Calculations on tetrakis(dimethylamido)molybdenum adsorbed on amorphous WO3 with 4.1 OH per nm² (a model of tungsten's native oxide) (1.46 nm² cell) with optB88-vdW//r2SCAN+rVV10 (remark: not checked against measurements; one patch of a glass that a learned potential made) yield a molecular adsorption energy (negative if bound) of -2.22 eV.
With rev-vdW-DF2//r2SCAN+rVV10, we obtain for tetrakis(dimethylamido)zirconium adsorbed on a full inhibitor layer of aniline (bound by aniline + OH* → C6H6N* + H2O; 2.3 per nm²) on hydroxylated monoclinic ZrO2(-111), with 4.5 bridging OH per nm² (1.33 nm² cell) (remark: not checked against measurements) a molecular adsorption energy (negative if bound) of -0.84 eV.
With HSE06-D3(BJ)//r2SCAN+rVV10, we obtain for tricarbonyl(trimethylenemethane)ruthenium adsorbed on a full inhibitor layer of butanethiol (bound by BuSH + OH* → C4H9S* + H2O; 5.8 per nm²), less one molecule per cell, on hydroxylated hexagonal La2O3(0001), with 10.0 OH per nm² (1.20 nm² cell) (remark: not checked against measurements; the slab has a lower form; the surface has many forms, and lower ones may exist) a molecular adsorption energy (negative if bound) of -0.63 eV.
With rev-vdW-DF2//r2SCAN+rVV10, we obtain for H2 adsorbed on AlN(0001), with NH2 on three in four of the top Al atoms and NH3 on the rest, carrying the product of Ru(chd)(CO)3 → Ru(chd)(CO)2* + CO (1.00 nm² cell) (remark: not checked against measurements; the polar slab has an unscreened field) a molecular adsorption energy (negative if bound) of -0.34 eV.
Calculations on bis(diethylamino)silane adsorbed on a full inhibitor layer of butanethiol (bound by BuSH → C4H9S* + ½ H2; 5.7 per nm²) on bare Ru(0001) surface (in-plane cell area 1.57 nm²) with r2SCAN+rVV10 (remark: not checked against measurements) yield a molecular adsorption energy (negative if bound) of -0.61 eV.
Calculations on trihydrido(trimethylamine)aluminium adsorbed on a full inhibitor layer of butanethiol (bound by BuSH → C4H9S* + ½ H2; 5.6 per nm²), less one molecule per cell, on bare TiN(100) (1.78 nm² cell) with r2SCAN+rVV10 (remark: not checked against measurements; its electronic state is in doubt; the adsorbed precursor has a lower state, perhaps behind a barrier; the reference layer relaxed to a lower form) yield a molecular adsorption energy (negative if bound) of -0.36 eV.
With optB88-vdW//r2SCAN+rVV10, we obtain for WOCl4 adsorbed on a full inhibitor layer of aniline (bound by aniline + OH* → C6H6N* + H2O; 4.5 per nm²) on amorphous Al2O3 with 7.2 OH per nm² (1.11 nm² cell) (remark: not checked against measurements; one patch of a glass that a learned potential made; the slab has a lower form) a molecular adsorption energy (negative if bound) of -0.68 eV.
Calculations on RuO4 adsorbed on bare Cu(110) surface (in-plane cell area 1.08 nm²) with optB88-vdW//r2SCAN+rVV10 (remark: not checked against measurements) yield a molecular adsorption energy (negative if bound) of -3.51 eV.
With r2SCAN+rVV10, we obtain for methoxo(methyl)bis(methylcyclopentadienyl)hafnium adsorbed on SiO2 (amorphous, 4.1 surface F per nm²) (in-plane cell area 1.45 nm²) (remark: not checked against measurements; one patch of a glass that a learned potential made; the adsorbed molecule has a nearly broken bond; the slab has a lower form) a molecular adsorption energy (negative if bound) of -0.94 eV.
With r2SCAN+rVV10, we obtain for Mo(CO)6 adsorbed on a full inhibitor layer of benzenethiol (bound by PhSH → C6H5S* + ½ H2; 2.0 per nm²), less one molecule per cell, on bare Mo(110) (1.54 nm² cell) (remark: not checked against measurements; the adsorbed molecule has taken so much charge that it has all but reacted) a molecular adsorption energy (negative if bound) of -5.26 eV.
With rev-vdW-DF2//r2SCAN+rVV10, we obtain for bis(cyclopentadienyl)dihydridomolybdenum adsorbed on a full inhibitor layer of butanethiol (bound by BuSH → C4H9S* + ½ H2; 6.1 per nm²) on bare W(110) surface (in-plane cell area 1.48 nm²) (remark: not checked against measurements) a molecular adsorption energy (negative if bound) of -0.31 eV.
With HSE06-D3(BJ)//r2SCAN+rVV10, we obtain for tetrakis(dimethylamido)hafnium adsorbed on a full inhibitor layer of (dimethylamino)trimethylsilane (bound by SiMe3(NMe2) + H* → SiC3H9* + C2H7N; 2.8 per nm²) on wurtzite ZnO(0001) surface hydroxylated with 5.6 OH/nm² at bridging sites (in-plane cell area 1.44 nm²) (remark: not checked against measurements; the polar slab has an unscreened field) a molecular adsorption energy (negative if bound) of -0.61 eV.
With optB88-vdW//r2SCAN+rVV10, we obtain for MoO2Cl2 adsorbed on H-terminated Ge(100)-(2×1), one H per surface dimer atom (in-plane cell area 1.28 nm²) (remark: not checked against measurements) a molecular adsorption energy (negative if bound) of -0.53 eV.
Calculations on bis(cyclopentadienyl)ruthenium adsorbed on Si(100)-(2×1):OH,H (one pair per dimer, OH confined to one side of the dimer row) (in-plane cell area 1.18 nm²) with rev-vdW-DF2//r2SCAN+rVV10 (remark: not checked against measurements) yield a molecular adsorption energy (negative if bound) of -0.78 eV.
With optB88-vdW//r2SCAN+rVV10, we obtain for tricarbonyl(trimethylenemethane)ruthenium adsorbed on a full inhibitor layer of aniline (bound by aniline → aniline*; 3.3 per nm²) on HfO2 (amorphous, 6.7 surface F per nm²) (in-plane cell area 1.19 nm²) (remark: not checked against measurements; one patch of a glass that a learned potential made; the slab has a lower form) a molecular adsorption energy (negative if bound) of -0.77 eV.
With optB88-vdW//r2SCAN+rVV10, we obtain for MoCl5 adsorbed on a full inhibitor layer of 3-hexyne (bound by hexyne → C6H10*; 0.6 per nm²) on native-oxide model for ruthenium consisting of a disordered RuO2 layer on Ru(0001) with 3.8 OH per square nanometre (in-plane cell area 1.57 nm²) (remark: not checked against measurements; its electronic state is in doubt; one patch of a glass that a learned potential made) a molecular adsorption energy (negative if bound) of -1.95 eV.
With optB88-vdW//r2SCAN+rVV10, we obtain for MoO2Cl2 adsorbed on a full inhibitor layer of butanal (bound by butanal → C4H7O* + ½ H2; 6.1 per nm²), less one molecule per cell, on bare Co(0001) surface (in-plane cell area 1.47 nm²) (remark: not checked against measurements; it binds more strongly between the inhibitors; the reference layer relaxed to a lower form) a molecular adsorption energy (negative if bound) of -0.52 eV.
Calculations on bis(ethylbenzene)molybdenum adsorbed on amorphous Si2N2O (1.7 NH2/nm², 3.4 OH/nm², 3.4 NH/nm²) (in-plane cell area 1.18 nm²) with rev-vdW-DF2//r2SCAN+rVV10 (remark: not checked against measurements; one patch of a glass that a learned potential made; the slab has a lower form) yield a molecular adsorption energy (negative if bound) of -0.80 eV.
With optB88-vdW//r2SCAN+rVV10, we obtain for HfCl4 adsorbed on a full inhibitor layer of bis(dimethylamino)dimethylsilane (bound by SiMe2(NMe2)2 → SiC4H12N* + C2H6N*; 1.3 per nm²) on distorted cubic TaN(100), bare (in-plane cell area 1.54 nm²) (remark: not checked against measurements; its electronic state is in doubt; the ideal slab's distortion is peculiar to this cell) a molecular adsorption energy (negative if bound) of -1.53 eV.
With optB88-vdW//r2SCAN+rVV10, we obtain for MoO2Cl2 adsorbed on a full inhibitor layer of aniline (bound by aniline → C6H6N* + H*; 2.7 per nm²), less one molecule per cell, on clean NiSi(010) (Pnma setting, b the shortest axis) (in-plane cell area 1.13 nm²) (remark: not checked against measurements; the slab has a lower form) a molecular adsorption energy (negative if bound) of -2.53 eV.
With r2SCAN+rVV10, we obtain for MoCl5 adsorbed on a full inhibitor layer of (dimethylamino)trimethylsilane (bound by SiMe3(NMe2) → SiC5H14N* + ½ H2; 2.0 per nm²) on bare Rh(111) surface (in-plane cell area 0.99 nm²) (remark: not checked against measurements; r2SCAN+rVV10's magnetism here may be an artefact; the inhibitors move aside, over an unknown barrier) a molecular adsorption energy (negative if bound) of -4.02 eV.
With rev-vdW-DF2//r2SCAN+rVV10, we obtain for H2 adsorbed on amorphous InGaZnO4 with 6.9 OH per square nanometre, following O-H* + MoOCl4 → O-MoOCl3* + HCl (in-plane cell area 1.16 nm²) (remark: not checked against measurements; one patch of a glass that a learned potential made; the precursor's own reaction is doubtful; the reference surface relaxed to a lower form; the slab has a lower form) a molecular adsorption energy (negative if bound) of -0.11 eV.
Calculations on H2 adsorbed on Cu2O(100) with 5.6 bridging OH per nm² (a model of copper's native oxide), carrying the product of O-H* + MoOCl4 → O-MoOCl3* + HCl (in-plane cell area 1.43 nm²) with r2SCAN+rVV10 (remark: not checked against measurements; the precursor's own reaction is doubtful) yield a molecular adsorption energy (negative if bound) of -0.10 eV.
Calculations on trimethoxy(propyl)silane adsorbed on model of the native oxide film on cobalt, wurtzite CoO(0001) with bridging OH at a surface density of 5.7 nm⁻² (in-plane cell area 1.40 nm²) with rev-vdW-DF2//r2SCAN+rVV10 (remark: not checked against measurements; includes a rearrangement of the surface; this method nearly closes the oxide's gap) yield a molecular adsorption energy (negative if bound) of -1.17 eV.
With r2SCAN+rVV10, we obtain for bis(ethylcyclopentadienyl)ruthenium adsorbed on a full inhibitor layer of (dimethylamino)trimethylsilane (bound by SiMe3(NMe2) + H* → SiC3H9* + C2H7N; 2.7 per nm²), less one molecule per cell, on a-MoO3 surface (4.1 OH nm⁻²) representing the native oxide of molybdenum (in-plane cell area 1.46 nm²) (remark: not checked against measurements; one patch of a glass that a learned potential made) a molecular adsorption energy (negative if bound) of -1.12 eV.